Crystal	Symmetry	Theory	Density [g/cc]	Signed distance to the hull of all other phases (positive above) [meV atom⁻¹]	Atomisation energy per atom [eV/atom]	Density of states at the Fermi energy [per eV per atom]
LiScSi	P4/nmm	r2SCAN meta-GGA	2.51	50	3.98	0.31